First-principles data

When ordered Al0.5In0.25Ga0.25Te0.5Se0.25S0.25 in Cm is calculated with OFR2 (remark: doubtful: it includes the strain energy of another functional's geometry), the energy of mixing from In3GaTe2SeS and Al3GaTe2SeS in the Cm structure is -6.326 meV/atom.